bare AlN(10-10) following chlorine adsorption, 2.2 × 10¹⁴ cm⁻² Cl added, 0.93 nm² supercell / HSE06//r²SCAN+rVV10 / energy of the highest occupied electronic state in the slab's upper half, with the vacuum level at zero -6.64 eV / E_CBM − E_vac for the slab's top half -2.82 eV
β-phase Si3N4(0001) with 6.0 nm⁻² NH2 and 6.0 nm⁻² NH, with 0.7 nm⁻² NH2 exchanged for Cl, 1.50 nm² supercell / r²SCAN+rVV10 / energy of the highest occupied electronic state in the slab's upper half, with the vacuum level at zero -4.66 eV / E_CBM − E_vac for the slab's top half -0.58 eV